Q: What does rev-vdW-DF2 give for orthorhombic Au3Pd2 [Immm]?
A: The theoretical band gap is 0.00 eV.

Q: What does LDA give for trigonal In3NSb2 [P3m1]?
A: The theoretical band gap is 0.00 eV.

Task: estimate the HISS+SOC result for hexagonal Ti6PdSb2 [P-62m].
Answer: theoretical band gap 0.00 eV

Task: estimate the vdW-DF-C09 result for CdGa4Bi4Te [R3m].
Answer: theoretical band gap 0.00 eV

Q: What does HISS give for rhombohedral MgCr2SnO6 [R3]?
A: The theoretical band gap is 5.58 eV.

Q: What does HISS give for ZnZrF6 [R-3]?
A: The theoretical band gap is 9.89 eV.

Q: What does HISS+SOC give for Co2Sn3Pb [Fmm2] (at 6 GPa)?
A: The theoretical band gap is 0.00 eV.

Task: estimate the HSE06 result for tetragonal NaInSnO4 [I-4] (on the lattice of NaInGeO4).
Answer: theoretical band gap 3.53 eV